1. Cr₈Se₁₃(100) surface in C2/m: RPBE (remark: on (100), next to Se) RPBE activation energy for H₂O dissociation from the gas phase 1.61 eV, transition-state energy E_TS for dissociative adsorption of H₂O with the RPBE functional 1.61 eV